Simulation summary

[r2SCAN] ScGeBiTe4, atomically thin sheet (remark: doubtful): CBM depth below vacuum = 5.0 eV
[LDA] In3Ga2PAs4 (100) (Imm2), 8.4 Å film: CBM depth below vacuum = 4.2 eV
[PBEsol] MgCd2S3 (010) (Imm2), 12.2 Å film: CBM depth below vacuum = 4.3 eV
[LDA] silicon (Si), (110)-oriented surface, 5.8 Å film, hydrogen-capped: CBM depth below vacuum = 3.4 eV
[r2SCAN+D3(BJ)] InSb, (110) film, about 9 Å thick: CBM depth below vacuum = 3.8 eV
[PBEsol] chalcopyrite cadmium tin arsenide (110), 8.6 Å film: CBM depth below vacuum = 4.3 eV [lab value: CdSnAs2 (I-42d): electron affinity 4.9 eV]
[LDA] Sr-122 (SrFe2As2) (I4/mmm), (101)-oriented surface, 3.8 Å film: CBM depth below vacuum = 4.5 eV
[rSCAN] GaAl4As5 (100) (Imm2), 8.0 Å film: CBM depth below vacuum = 4.2 eV